Calculated properties

Zr2Cr3Ir in R-3m by SevenNet-l3i5 (machine-learned potential) -> G_H 45.19 GPa, VRH Young's modulus 125.2 GPa, stiffness matrix element C11 244.3 GPa, stiffness matrix element C12 162.7 GPa, stiffness matrix element C13 137.3 GPa, stiffness matrix element C33 281.3 GPa